Simulation summary

We ran r2SCAN meta-GGA on Y3Zn2Ga (space group P-3m1, #164) (+0.8% biaxial strain in the (0001) plane) and found that its density of states within about 0.2 eV of the Fermi level is 0.733 states/eV per atom, its energy relative to the unstrained cell is 1.421 meV/atom and its mean in-plane stress, positive in tension is 1.249 GPa.
When a two-dimensional (2D) nanosheet of Nb2S3Te is calculated with DFT-LDA, the density of states within about 0.2 eV of the Fermi level is 0.877 states/eV per atom.